Simulation summary

Ca2MgZn6 (P-3m1) by r²SCAN -> quadrupole coupling size (Mg) 0.413 MHz, highest NQR line (Mg) 0.124 MHz, field gradient Vzz (Zn) -1.48 ×10²¹ V/m², field gradient's asymmetry (Zn) 0.75, quadrupole coupling size (Zn) 4.38 MHz, highest NQR line (Zn) 1.21 MHz
Ba7InSb2O2 (#139) by r2SCAN+rVV10 -> quadrupole coupling size (Sb) 78.8 MHz, highest NQR line (Sb) 23.5 MHz, field gradient Vzz (O) 3.52 ×10²¹ V/m², field gradient's asymmetry (O) 0.01, quadrupole coupling size (O) 2.18 MHz, highest NQR line (O) 0.655 MHz
Cu2FeInS4 (#121) by r²SCAN -> quadrupole coupling size (S) 9.11 MHz, highest NQR line (S) 4.58 MHz
NbOIBrCl (C2) by r2SCAN+rVV10 -> quadrupole coupling size (Cl) 22.2 MHz, highest NQR line (Cl) 11.3 MHz
Sc6MoSb2 (#189) by r²SCAN -> quadrupole coupling size (Sb) 0.526 MHz, highest NQR line (Sb) 0.158 MHz
C8H5F6NO4S2 (#43) by r2SCAN+rVV10 -> quadrupole coupling size (S) 10.0 MHz, highest NQR line (S) 5.25 MHz
Sr2InTaO6 (#87) by r²SCAN -> quadrupole coupling size (In) 5.62 MHz, highest NQR line (In) 0.937 MHz, field gradient Vzz (Ta) 2.13 ×10²¹ V/m², field gradient's asymmetry (Ta) 0.00, quadrupole coupling size (Ta) 163 MHz, highest NQR line (Ta) 35.0 MHz
Ba2ScMg3Sn4 (#115) by r²SCAN -> quadrupole coupling size (Sc) 3.17 MHz, highest NQR line (Sc) 0.680 MHz
Ba2MgZrS5 (#36) by r2SCAN+rVV10 -> quadrupole coupling size (Zr) 34.7 MHz, highest NQR line (Zr) 9.88 MHz
BaMg2GaGe (#107) by r²SCAN -> quadrupole coupling size (Mg) 3.18 MHz, highest NQR line (Mg) 0.936 MHz, field gradient Vzz (Ga) 0.98 ×10²¹ V/m², field gradient's asymmetry (Ga) 0.00, quadrupole coupling size (Ga) 4.05 MHz, highest NQR line (Ga) 2.02 MHz
TiV (#129) by r²SCAN -> quadrupole coupling size (V) 0.883 MHz, highest NQR line (V) 0.179 MHz
Sr2CoTiO6 (#225) by r2SCAN+U -> quadrupole coupling size (Co) 134 MHz, highest NQR line (Co) 28.6 MHz, field gradient Vzz (Ti) 0.015 ×10²¹ V/m², field gradient's asymmetry (Ti) 0.12, quadrupole coupling size (Ti) 0.089 MHz, highest NQR line (Ti) 0.019 MHz
SrCa2Cu (#63) by r²SCAN -> quadrupole coupling size (Ca) 0.467 MHz, highest NQR line (Ca) 0.095 MHz, field gradient Vzz (Cu) 2.40 ×10²¹ V/m², field gradient's asymmetry (Cu) 0.92, quadrupole coupling size (Cu) 12.7 MHz, highest NQR line (Cu) 7.21 MHz
SrLa2Ag6 (#191) by r²SCAN -> quadrupole coupling size (La) 9.00 MHz, highest NQR line (La) 1.93 MHz, field gradient Vzz (Ag) 9.92 ×10²¹ V/m², field gradient's asymmetry (Ag) 0.43
MgCo3Ru3P4 (P-6m2) by r²SCAN -> quadrupole coupling size (Co) 34.6 MHz, highest NQR line (Co) 7.10 MHz, field gradient Vzz (Ru) 7.06 ×10²¹ V/m², field gradient's asymmetry (Ru) 0.61, quadrupole coupling size (Ru) 78.5 MHz, highest NQR line (Ru) 22.1 MHz
LaPtAs (#109) by r²SCAN -> quadrupole coupling size (As) 63.7 MHz, highest NQR line (As) 32.3 MHz